Formula & Symmetry & Theory & Heat of formation [eV atom⁻¹] & experiment \\
\hline
LiZnSnSbO6 & Pnn2 & r2SCAN+rVV10 & -1.86 & - \\
CuTi27N21 & Cm & r2SCAN & -1.68 & - \\
MoCoIr2 & Cmcm & r2SCAN & -0.24 & - \\
Ba2O8Si3 & P21/c, no. 14 & r2SCAN & -3.19 & formation enthalpy -965.4 kcal/mol (298 K) \\
Fe16GeRb4Te19 & C2, no. 5 & r2SCAN & -0.27 & - \\
CsNaNb16O32Sr6 & Pm, no. 6 & r2SCAN & -2.80 & - \\
Ag2Hg7Nb2Pb5S4 & P3m1, no. 156 & r2SCAN & -0.35 & - \\
La9O21PoTa2 & C2/m, no. 12 & r2SCANh & -3.40 & - \\